{"formula": "SrAg2Al3", "sg": "P6/mmm", "xc": "r2SCAN", "ΔEf [eV atom⁻¹]": -0.31}
{"formula": "cubic perovskite BaNbO3", "sg": "Pm-3m", "xc": "HSE06", "remark": "doubtful: it includes the strain energy of another functional's geometry", "ΔEf [eV atom⁻¹]": -2.96}
{"formula": "KZn2BO3F2", "sg": "#155", "xc": "SevenNet-l3i5 (machine-learned potential)", "ΔEf [eV atom⁻¹]": -2.19}
{"formula": "Nb2IrCo", "sg": "#166", "xc": "MACE-MPA-0 (machine-learned potential)", "ΔEf [eV atom⁻¹]": -0.15}
{"formula": "HfTi2Ta2N5", "sg": "R-3m", "xc": "PBEsol", "ΔEf [eV atom⁻¹]": -1.57}
{"formula": "LaIr3B", "sg": "#221", "xc": "PET-OMat-S (machine-learned potential)", "ΔEf [eV atom⁻¹]": -0.49}
{"formula": "Mn2Pd3Ag4Au2", "sg": "#12", "case": "FM", "xc": "SCAN+rVV10", "remark": "doubtful: it includes the strain energy of another functional's geometry", "ΔEf [eV atom⁻¹]": -0.22}
{"formula": "TlPtAsO6", "sg": "P312", "xc": "TM", "ΔEf [eV atom⁻¹]": -0.97}
{"formula": "HfZr2Zn3", "sg": "#139", "case": "I4/mmm-type order, 67% pairs of dissimilar atoms", "xc": "r2SCAN", "ΔEf [eV atom⁻¹]": -0.30}
{"formula": "CsHgInCl6", "sg": "#149", "xc": "PET-OMat-S (machine-learned potential)", "ΔEf [eV atom⁻¹]": -1.35}
{"formula": "C2H6Mg", "sg": "#14", "xc": "LDA", "remark": "doubtful: it includes the strain energy of another functional's geometry", "ΔEf [eV atom⁻¹]": -0.19}
{"formula": "Pd6AuCu2Sn3", "sg": "#47", "xc": "r2SCAN", "ΔEf [eV atom⁻¹]": -0.35}